Crystal, Symmetry, Case, experiment, Functional, Remark, Result
AlB2-type tantalum diboride, -, [11-20]–[1-100] shear strain: +1.12%, -, DFT-PBE, -, lowest optical phonon at the zone centre (negative if imaginary) 393.1 cm⁻¹
rhombohedral ordered Mg0.5Zn0.5SnO3, #146, at a pressure of 8 GPa, -, DFT-PBEsol, -, lowest optical phonon at the zone centre (negative if imaginary) 140.3 cm⁻¹; mean electronic relative permittivity 4.212; long-wavelength refractive index (mean over directions) 2.052; birefringence (extraordinary less ordinary index) -0.079
tetragonal LuSiGeNbO8, #119, -, -, DFT-r2SCAN, -, lowest optical phonon at the zone centre (negative if imaginary) 109.7 cm⁻¹; mean electronic relative permittivity 4.349; long-wavelength refractive index (mean over directions) 2.085; birefringence (extraordinary less ordinary index) 0.084
trigonal potassium hexafluorotitanate, #164, [11-20]–[1-100] shear strain: +1.5%, unstrained K2TiF6 (P-3m1): refractive index = 1.475 (at 589 nm), DFT-PBEsol, -, lowest optical phonon at the zone centre (negative if imaginary) 38.44 cm⁻¹; mean electronic relative permittivity 2.330; long-wavelength refractive index (mean over directions) 1.527
elpasolite dipotassium sodium hexafluoroaluminate, -, ε_biax = +0.75% in the (111) plane, "unstrained K2NaAlF6 (elpasolite, Fm-3m): refractive index = 1.376 (at 589 nm)", DFT-PBE, -, lowest optical phonon at the zone centre (negative if imaginary) 37.69 cm⁻¹; mean electronic relative permittivity 1.961; long-wavelength refractive index (mean over directions) 1.400; birefringence (extraordinary less ordinary index) 0.000
trigonal MnFePtNi9, #156, -, -, MACE-MPA-0 (machine-learned potential), -, lowest optical phonon at the zone centre (negative if imaginary) 95.93 cm⁻¹
Al2CTe, R3m, +1.5% shear strain between [1-100] and [0001], -, rev-vdW-DF2, -, lowest optical phonon at the zone centre (negative if imaginary) 110.1 cm⁻¹
cubic OsPb, #198, -, -, DFT-PBE, -, lowest optical phonon at the zone centre (negative if imaginary) 31.44 cm⁻¹
hexagonal TbSnAs, #187, -, -, MACE-MPA-0 (machine-learned potential), -, lowest optical phonon at the zone centre (negative if imaginary) 14.63 cm⁻¹
AuZn2, I4/mmm, -, -, vdW-DF-cx, -, lowest optical phonon at the zone centre (negative if imaginary) 142.2 cm⁻¹
HfTi3O8, Immm, -, -, DFT-PBEsol, doubtful, lowest optical phonon at the zone centre (negative if imaginary) -76.16 cm⁻¹
rhombohedral Cu2AsBr, #160, -, -, PBE+D3, -, lowest optical phonon at the zone centre (negative if imaginary) 45.20 cm⁻¹
CaF2-type nickel disilicide, -, under uniaxial strain of -1.5% in the [110] direction, -, DFT-PBE, -, lowest optical phonon at the zone centre (negative if imaginary) 293.5 cm⁻¹
rhombohedral indium oxide, -, -, -, PW91, -, lowest optical phonon at the zone centre (negative if imaginary) 115.1 cm⁻¹
orthorhombic titanium orthosilicate, #65, -, -, rigid-ion Morse (force field), -, lowest optical phonon at the zone centre (negative if imaginary) 37.90 cm⁻¹
orthorhombic nickel monosilicide, #59, "+2.4% [010] uniaxial strain, lateral dimensions fixed", -, DFT-PBEsol, -, lowest optical phonon at the zone centre (negative if imaginary) 170.3 cm⁻¹